Calculated properties

BiGaS₂ (P2/c, no. 13) by HSE06 => density of states within about 0.2 eV of the Fermi level 0.084 states/eV per atom
L10 VIr (P4/mmm), +1% biaxial strain in the (100) plane by AM05 => density of states within about 0.2 eV of the Fermi level 1.097 states/eV per atom, mean Fermi velocity 4.482 10⁵ m/s, energy relative to the unstrained cell 5.033 meV/atom, mean in-plane stress, positive in tension 5.919 GPa
Zn₃CaSr₂ (P4/mmm, no. 123) by LDA => density of states within about 0.2 eV of the Fermi level 0.711 states/eV per atom
Sc₃Se (Cmcm, no. 63) by r2SCAN => density of states within about 0.2 eV of the Fermi level 0.978 states/eV per atom, shear modulus (Hill average) 43.33 GPa, Young's modulus (Hill average) 108.5 GPa, Poisson's ratio (Hill average) 0.252, longitudinal speed of sound in a polycrystal 5.607 km/s, transverse speed of sound in a polycrystal 3.231 km/s
In₂Ni (Fm3̄m, no. 225), +2% biaxial strain in the (001) plane, other dimensions held by r2SCAN => density of states within about 0.2 eV of the Fermi level 0.446 states/eV per atom, mean Fermi velocity 9.758 10⁵ m/s, energy relative to the unstrained cell 9.898 meV/atom, mean in-plane stress, positive in tension 3.828 GPa
Al₅N₂As₂Sb (R3m, no. 160), on the lattice of Ga5N2As2Sb by vdW-DF-cx (remark: doubtful) => density of states within about 0.2 eV of the Fermi level 0.079 states/eV per atom
ZrPdAl2 (Cmcm) by AM05 => density of states within about 0.2 eV of the Fermi level 0.431 states/eV per atom
SnGe5Pb2 (R3m) by WC => density of states within about 0.2 eV of the Fermi level 0.312 states/eV per atom
NbMo2 (Cmmm), on the lattice of WMo2 by HISS => density of states within about 0.2 eV of the Fermi level 0.392 states/eV per atom
TiZr₂In (P4/mmm, no. 123) by PBEsol => density of states within about 0.2 eV of the Fermi level 0.934 states/eV per atom, mean Fermi velocity 2.935 10⁵ m/s, Drude plasma energy (mean over directions) 4.225 eV, Drude plasma energy (in the basal plane) 4.363 eV, Drude plasma energy (along c) 3.934 eV, resistivity times mean free path, ρλ (mean over directions) 11.94 10⁻¹⁶ Ω m²
Sc2Au4Cu2B (I4/mmm) by r2SCAN => density of states within about 0.2 eV of the Fermi level 0.447 states/eV per atom
SnSTe (P-3m1) by LDA => density of states within about 0.2 eV of the Fermi level 0.377 states/eV per atom
AgCdSn (I4mm) by r2SCAN+SOC => density of states within about 0.2 eV of the Fermi level 0.369 states/eV per atom
GaZr₃ (Pmmn, no. 59) by r2SCAN+SOC => density of states within about 0.2 eV of the Fermi level 0.835 states/eV per atom
AuV₅ (Cmmm, no. 65) by vdW-DF2 => density of states within about 0.2 eV of the Fermi level 0.970 states/eV per atom
CoRhBaP₂ (I4̄m2, no. 119), on the lattice of BaRhCoAs2 by r2SCAN => density of states within about 0.2 eV of the Fermi level 0.543 states/eV per atom, spin polarisation near the Fermi level 35.84 %, largest spin moment on one atom 0.945 μB
Zn₄Si (I4/m, no. 87), on the lattice of Al4Si by r2SCAN => density of states within about 0.2 eV of the Fermi level 0.291 states/eV per atom, Drude plasma energy (mean over directions) 9.915 eV, Drude plasma energy (in the basal plane) 9.918 eV, Drude plasma energy (along c) 9.909 eV, resistivity times mean free path, ρλ (mean over directions) 7.354 10⁻¹⁶ Ω m², resistivity times mean free path, ρλ (in the basal plane) 7.258 10⁻¹⁶ Ω m²
Ni₃Ba₂ (P3̄m1, no. 164) by r2SCAN (remark: doubtful) => density of states within about 0.2 eV of the Fermi level 0.900 states/eV per atom
GaInCa₂P₂ (P4mm, no. 99), at 3 GPa by HISS => density of states within about 0.2 eV of the Fermi level 0.159 states/eV per atom
LiMgLaPd2 (I-4m2), +0.8% uniaxial strain along [100] by vdW-DF-cx => density of states within about 0.2 eV of the Fermi level 0.482 states/eV per atom, energy relative to the unstrained cell 0.217 meV/atom, uniaxial stress, positive in tension 0.464 GPa
TiPd2Zn (P4/mmm) by r2SCAN => density of states within about 0.2 eV of the Fermi level 0.822 states/eV per atom, mean Fermi velocity 2.966 10⁵ m/s, Drude plasma energy (mean over directions) 3.970 eV, Drude plasma energy (in the basal plane) 4.431 eV, Drude plasma energy (along c) 2.831 eV, resistivity times mean free path, ρλ (mean over directions) 10.97 10⁻¹⁶ Ω m²
Al₃BSb₄ (R3m, no. 160) by r2SCAN => density of states within about 0.2 eV of the Fermi level 0.030 states/eV per atom
CsCl-type InRh (Pm3̄m, no. 221), +1.6% biaxial strain in the (110) plane, other dimensions held by HISS => density of states within about 0.2 eV of the Fermi level 0.398 states/eV per atom, mean Fermi velocity 5.381 10⁵ m/s, energy relative to the unstrained cell 10.14 meV/atom, mean in-plane stress, positive in tension 5.888 GPa
InCuPt₂ (P4/mmm, no. 123) by MS1 => density of states within about 0.2 eV of the Fermi level 0.255 states/eV per atom, mean Fermi velocity 6.155 10⁵ m/s
SnInCu (R3̄m, no. 166) by PBEsol => density of states within about 0.2 eV of the Fermi level 0.378 states/eV per atom, Drude plasma energy (mean over directions) 7.419 eV, Drude plasma energy (in the basal plane) 7.344 eV, Drude plasma energy (along c) 7.568 eV, resistivity times mean free path, ρλ (mean over directions) 10.31 10⁻¹⁶ Ω m², resistivity times mean free path, ρλ (in the basal plane) 10.30 10⁻¹⁶ Ω m²
Zr₃C₂ (P3̄m1, no. 164), -0.75% biaxial strain in the (11-20) plane by r2SCAN => density of states within about 0.2 eV of the Fermi level 0.489 states/eV per atom, energy relative to the unstrained cell 1.695 meV/atom, mean in-plane stress, positive in tension -2.350 GPa
SnScBa₂O₆ (Fm3̄m, no. 225) by r2SCAN => density of states within about 0.2 eV of the Fermi level 0.789 states/eV per atom
Ti₄N₃ (I4/mmm, no. 139) by OFR2 => density of states within about 0.2 eV of the Fermi level 0.541 states/eV per atom
InPd₂Zr (P6₃/mmc, no. 194) by optB88-vdW => density of states within about 0.2 eV of the Fermi level 0.659 states/eV per atom
PdNb (P4/nmm, no. 129) by AM05 => density of states within about 0.2 eV of the Fermi level 0.787 states/eV per atom, mean Fermi velocity 3.620 10⁵ m/s
AlB₃P₂As₂ (P3m1, no. 156) by LDA => density of states within about 0.2 eV of the Fermi level 0.189 states/eV per atom
Ga₃PtMg₃Ge₂ (P6̄2m, no. 189) by HISS => density of states within about 0.2 eV of the Fermi level 0.152 states/eV per atom